DFT results

We ran HSE on a near-interfacial O vacancy in the Al2O3/In0.5Ga0.5As(001) heterostructure (As-terminated substrate) (interface 1 (upper In0.5Ga0.5As(001), As-terminated, against Al2O3) + 2.8 Å into a-Al2O3) (remark: one site in one model; shallow levels aren't counted) and found that its stable charge across the gap of In0.5Ga0.5As is 0.00 e.